DFT results

crystal & system & theory & remark & result \\
\hline
porous organosilicate glass (SiCOH) with two methyl groups to three Si (modelled as Si27C18O45H54) & one HCl molecule, at one cell's bottleneck, centred 3.06 Å from the nearest atom of the undisturbed glass, closest contact H to H 2.10 Å, at the transition state & r2SCAN+rVV10 & the glass is a bond-switching model; a lower path may be missing; the top is approximate, as no saddle converged & harmonic wavenumber of the guest with the glass held still (highest mode) 2890 cm-1; harmonic wavenumber of the guest with the glass held still (2nd highest mode) 200 cm-1; harmonic wavenumber of the guest with the glass held still (3rd highest mode) 50 cm-1 \\
amorphous Si3N4 & one N2 molecule, at one cell's lowest site, centred 2.63 Å from the nearest atom of the undisturbed glass, closest contact N to N 2.55 Å, at rest & r2SCAN+rVV10 & a learned potential made the glass; for the intact gas, which may also react with the glass & harmonic wavenumber of the guest with the glass held still (highest mode) 2470 cm-1; harmonic wavenumber of the guest with the glass held still (2nd highest mode) 330 cm-1; harmonic wavenumber of the guest with the glass held still (3rd highest mode) 280 cm-1; harmonic wavenumber of the guest with the glass held still (4th highest mode) 250 cm-1; harmonic wavenumber of the guest with the glass held still (5th highest mode) 180 cm-1; harmonic wavenumber of the guest with the glass held still (6th highest mode) 150 cm-1 \\
amorphous SiO2 & one CO molecule, at one cell's lowest site, centred 3.34 Å from the nearest atom of the undisturbed glass, closest contact C to O 3.23 Å, at rest & r2SCAN+rVV10 & a learned potential made the glass & harmonic wavenumber of the guest with the glass held still (highest mode) 2180 cm-1; harmonic wavenumber of the guest with the glass held still (2nd highest mode) 110 cm-1; harmonic wavenumber of the guest with the glass held still (3rd highest mode) 80 cm-1; harmonic wavenumber of the guest with the glass held still (4th highest mode) 60 cm-1; harmonic wavenumber of the guest with the glass held still (5th highest mode) 50 cm-1 \\
amorphous BN with sp² bonding & one Xe atom, guest at the transition state, in the ring of 9 B and 9 N forming one cell's bottleneck, centered 1.52 Å from the nearest atom of the guest-free glass, with a closest Xe–B contact of 2.63 Å & r2SCAN+rVV10 & the glass is a bond-switching model; bonds of the glass change & harmonic wavenumber of the guest with the glass held still (highest mode) 160 cm-1; harmonic wavenumber of the guest with the glass held still (2nd highest mode) 130 cm-1 \\
hydrogenated a-Si containing 10 atomic percent hydrogen (represented by H$_{12}$Si$_{108}$) & one H2 molecule, at one cell's bottleneck, in a ring of 15 Si atoms, centred 1.4 Å from the nearest atom of the undisturbed glass, closest contact H to H 1.62 Å, at the transition state & r2SCAN+rVV10 & a learned potential made the glass; for the intact gas, which may also react with the glass & harmonic wavenumber of the guest with the glass held still (highest mode) 4300 cm-1; harmonic wavenumber of the guest with the glass held still (2nd highest mode) 770 cm-1; harmonic wavenumber of the guest with the glass held still (3rd highest mode) 470 cm-1; harmonic wavenumber of the guest with the glass held still (4th highest mode) 250 cm-1 \\
Si$_{4}$O$_{5}$N$_{2}$ glass & one CO2 molecule, at rest in the deepest energy well of a single cell, centered 2.58 Å from the closest atom of the undisturbed matrix, with a closest contact of 2.68 Å between C and O & r2SCAN+rVV10 & a learned potential made the glass; for the intact gas, which may also react with the glass & harmonic wavenumber of the guest with the glass held still (highest mode) 2420 cm-1; harmonic wavenumber of the guest with the glass held still (2nd highest mode) 1360 cm-1; harmonic wavenumber of the guest with the glass held still (3rd highest mode) 630 cm-1; harmonic wavenumber of the guest with the glass held still (4th highest mode) 620 cm-1; harmonic wavenumber of the guest with the glass held still (5th highest mode) 190 cm-1; harmonic wavenumber of the guest with the glass held still (6th highest mode) 160 cm-1 \\
Nb$_{2}$O$_{5}$ glass & one H2 molecule, at rest in the deepest energy well of a single cell, centered 2.59 Å from the closest atom of the undisturbed matrix, with a closest contact of 2.38 Å between H and O & r2SCAN+rVV10 & a learned potential made the glass & harmonic wavenumber of the guest with the glass held still (highest mode) 4350 cm-1; harmonic wavenumber of the guest with the glass held still (2nd highest mode) 420 cm-1; harmonic wavenumber of the guest with the glass held still (3rd highest mode) 340 cm-1; harmonic wavenumber of the guest with the glass held still (4th highest mode) 280 cm-1; harmonic wavenumber of the guest with the glass held still (5th highest mode) 230 cm-1; harmonic wavenumber of the guest with the glass held still (6th highest mode) 210 cm-1 \\
borophosphosilicate glass with three B and two P to 14 Si (modelled as Si28B6P4O75) & one N2 molecule, at one cell's bottleneck, in a ring of 4 Si, 1 B, 2 P and 7 O atoms, centred 1.9 Å from the nearest atom of the undisturbed glass, closest contact N to O 2.45 Å, at the transition state & r2SCAN+rVV10 & the glass is a bond-switching model & harmonic wavenumber of the guest with the glass held still (highest mode) 2470 cm-1; harmonic wavenumber of the guest with the glass held still (2nd highest mode) 310 cm-1; harmonic wavenumber of the guest with the glass held still (3rd highest mode) 290 cm-1; harmonic wavenumber of the guest with the glass held still (4th highest mode) 240 cm-1; harmonic wavenumber of the guest with the glass held still (5th highest mode) 210 cm-1 \\